DFT results

rhombohedral ordered Mg0.5Zn0.5O (R-3m), neutral missing Zn atom (V_Zn), 28 atoms per supercell by r2SCAN meta-GGA => total spin moment m_s of the cell 2 Bohr magnetons, maximum local spin moment 0.152 Bohr magnetons
orthorhombic HfZrTi2O8 (Cmm2), neutral missing O atom (V_O) (site 4 of 4), 24 atoms per supercell by DFT (PBE) (remark: doubtful) => total spin moment m_s of the cell 2.003 Bohr magnetons
YN (P63/mmc), neutral Y vacancy, 48-atom cell by DFT-LDA (remark: doubtful: the moment doesn't fit the electron count, so bands are partly filled on this k-mesh) => total spin moment m_s of the cell 1.835 Bohr magnetons, maximum local spin moment 0.152 Bohr magnetons
rhombohedral ordered Ge0.25Si0.75 (R3m), neutral missing Si atom (V_Si) (next to 3 Ge and 1 Si), biaxially strained by +1% in the (0001) plane ({111} in cubic notation), cell of 52 atoms by DFT (PBEsol) (remark: doubtful) => total spin moment m_s of the cell 0.234 Bohr magnetons, maximum local spin moment 0.016 Bohr magnetons
cubic AlN (F-43m), neutral missing N atom (V_N), 32 atoms per supercell by DFT (PBEsol) (remark: doubtful) => total spin moment m_s of the cell 0.000 Bohr magnetons, maximum local spin moment 0.000 Bohr magnetons
W2Se3Te (P3m1), P substituting for Te, 25% P by PBE+D3(BJ) (remark: doubtful: the moment doesn't fit the electron count, so bands are partly filled on this k-mesh) => total spin moment m_s of the cell 0.685 Bohr magnetons, maximum local spin moment 0.076 Bohr magnetons
trigonal ordered Ga0.5Al0.5As (P3m1), Ti replacing Ga (Ti_Ga) (site 3 of 3), sublattice concentration 1/9 by DFT (PBE) (remark: doubtful) => total spin moment m_s of the cell 0.999 Bohr magnetons
rhombohedral Y2ScAlO6 (R3), neutral missing Y atom (V_Y) (site 2 of 2), 40 atoms per supercell by r²SCAN+rVV10 => total spin moment m_s of the cell 3 Bohr magnetons, maximum local spin moment 0.578 Bohr magnetons
stannite Cu2MnSnS4, Br replacing S (Br_S), with 25% bromine by HSE06 hybrid DFT => total spin moment m_s of the cell 4.037 Bohr magnetons, maximum local spin moment 4.152 Bohr magnetons
CaCl2-type TiO2 (Pnnm), H substituting for O, under -1.5% of biaxial strain in the (100) plane, 3.12% H by DFT (PBE) (remark: doubtful: the moment doesn't fit the electron count, so bands are partly filled on this k-mesh) => total spin moment m_s of the cell 0.610 Bohr magnetons, maximum local spin moment 0.106 Bohr magnetons
WO3 (Pm-3m), neutral H interstitial, 32-atom cell by DFT (PBE) => total spin moment m_s of the cell 1 Bohr magnetons
La2NiZnO6 (R-3), neutral La-on-Ni antisite, 40-atom cell by r²SCAN+rVV10 => total spin moment m_s of the cell 1 Bohr magnetons, maximum local spin moment 0.086 Bohr magnetons
CdZnSeTe (R3m), Ga substituting for Zn, 1 in 7 by r2SCAN meta-GGA => total spin moment m_s of the cell 0.915 Bohr magnetons, maximum local spin moment 0.196 Bohr magnetons
trigonal Tl2Ga2Se3Te (P3m1), Mg replacing Tl (Mg_Tl) (next to 3 Te and 1 Tl), with 12.5% magnesium by PBE+D3(BJ) (remark: doubtful) => total spin moment m_s of the cell 0.389 Bohr magnetons, maximum local spin moment 0.047 Bohr magnetons
rhombohedral RhF3 (R-3c), neutral missing F atom (V_F), 32 atoms per supercell by DFT (PBE) => total spin moment m_s of the cell 1.001 Bohr magnetons, maximum local spin moment 0.363 Bohr magnetons
monoclinic ordered Mg0.875Zn0.125O (P2/m), Li replacing Mg (Li_Mg) (site 3 of 5), with 14.3% lithium by SCAN => total spin moment m_s of the cell 1 Bohr magnetons, maximum local spin moment 0.194 Bohr magnetons